a free-standing (-111) film of 6 cation layers cut from monoclinic (P21/c) ZrO2, bare, doped with 1 Ca for Zr and 1 O vacancy per 44 Å² cell, dopants in the middle layers; r2SCAN+rVV10 (remark: not checked against measurements); average ECN of Ca 5.9; avg. bond length (Ca) 2.291 Å; average net Bader charge per Ca atom 1.58 e; minimum Ca–oxygen vacancy separation 1.98 Å; bond-vector change averaged over bonds far from the dopants 0.05 Å